Calculated properties

## monoclinic HfO2, Si replacing Hf adjacent to W replacing Hf (SiHf–WHf), charge +1, spin 1/2, about C1 symmetry, nucleus: O with 1 W at 1.99 Å and 2 Hf at 2.10 to 2.14 Å, 1.99 Å from the atom with the most spin
r2SCAN on HSE06 geometries results
remark: in a test radical the isotropic part was over 25% off the all-electron value
isotropic ¹⁷O hyperfine coupling a: -2.62 MHz
axial ¹⁷O hyperfine coupling b (A∥ = a + 2b): -5.43 MHz

## α-quartz SiO2(10-10) with 7.6 vicinal silanols per nm², after replacing 7.6 OH per nm² by Cl, removal of one surface atom as SiCl4(g), 1.31 nm² cell
HSE06//r2SCAN+rVV10 results
remark: not checked against measurements; an upper bound
removal energy (at the easiest site found, with any ligands taken from the surface): 3.05 eV